Calculated properties

With r2SCAN meta-GGA, we obtain for In3Ga2P3As2 (Imm2) (+2% biaxial strain in the (001) plane, other dimensions held) a computed E_g of 0.58 eV.

With HSE06 hybrid DFT, we obtain for Ca3InO (Pm-3m, cubic) a computed E_g of 0.00 eV.